We ran DFT (r2SCAN) on MgPd4Zn2Ga in P4/mmm and found that its lattice parameter along the a axis is 4.073 Å and its cell parameter along the c axis is 6.969 Å.
We ran DFT (r2SCAN) on a C_Au^{×} center in hexagonal Ta4AuC2P in #187 (cell size N_atoms = 32) and found that its density of electronic states g(E) within roughly 0.4 eV on either side of the Fermi level is 0.323 states/eV per atom.
We ran HSE03 on a Sr_Ca center (15-fold site) in hexagonal calcium nickel phosphide (Ca2Ni12P7) in #174 (site fraction 1/4) and found that its density of electronic states g(E) within roughly 0.4 eV on either side of the Fermi level is 0.422 states/eV per atom.
Experimentally, undoped BaBi2O6 (P-31m) has an optical gap of 2.6 eV (diffuse reflectance). We ran DD-r²SCANH on Se substituting for O in BaBi2O6 in P-31m (1 in 18) and found that its calculated widest DOS gap near the Fermi level EF is 2.542 eV and its calculated highest occupied to lowest unoccupied eigenvalue gap is 2.542 eV.
When orthorhombic ZrPt4Hg3Au intermetallic in #42 is calculated with DFT-PBEsol, the density of electronic states g(E) within roughly 0.4 eV on either side of the Fermi level is 0.604 states/eV per atom.
When tetragonal RhPt2 intermetallic in #141 is calculated with DFT (LDA), the density of electronic states g(E) within roughly 0.4 eV on either side of the Fermi level is 1.622 states/eV per atom.
When the (11-20) surface of hexagonal hafnium sulfide (Hf2S) in #194 (film 5.0 angstroms in thickness) is calculated with DFT (r2SCAN), the mean nearest-neighbour distance is 2.591 Å, the slab thickness between the outermost nuclei is 3.781 Å and the smallest interatomic separation is 2.574 Å.
When Ge substituting for Ga (6-fold site) in Ni6Ga8Al in R-3 (1 in 16) is calculated with r²SCAN+rVV10, the substitution energy E_sub is 0.4 eV.
When a 2D sheet of trigonal aluminum selenide (Al2Se3) in #156 (1-layer-thick film) is calculated with r²SCAN+D3(BJ), the ΔHf is -0.9 eV/atom.
We ran PET-OMAD-S (machine-learned potential) on the (010) surface of Cu5P2 in Ibam (11.1 Å film) and found that its surface formation energy is 1.0 J/m².
We ran optPBE-vdW on the (001) surface of monoclinic cobalt ruthenium phosphide (CoRuP2) in #11 (film 11.5 angstroms in thickness) (remark: doubtful: it includes the strain energy of another functional's geometry) and found that its surface formation energy is 1.7 J/m².
When a (110) thin film of NbMnCoGa intermetallic (about 10 Å thick, with iron in place of the outermost cobalt) is calculated with DFT-PBEsol, the density of electronic states g(E) within roughly 0.2 eV on either side of the Fermi level is 0.695 states/eV per atom, the DOS spin polarization near EF is -22.26 % and the maximum site-projected spin moment is 3.004 μB.